First-principles data

NiTi2S4 (C2/m) by r²SCAN+rVV10 => magnetization M 0.03 μB/atom
ordered Ba0.2Ca0.8Te (I4/mmm) by r²SCAN+rVV10 => magnetization M 0.00 μB/atom
SnKRbO3 (C2/c) by r²SCAN => magnetization M 0.00 μB/atom
CaBiO2Cl (Cmcm) by r²SCAN+rVV10 => magnetization M 0.00 μB/atom
V2ScNa3O8 (P-3) by r²SCAN => magnetization M 0.00 μB/atom
ZrTh2CsAs4 (R-3m) by r²SCAN => magnetization M 0.00 μB/atom
Re47Zr (P-62m) by r²SCAN => magnetization M 0.00 μB/atom
uranyl molybdate (P-1) by r²SCAN+rVV10 => magnetization M 0.00 μB/atom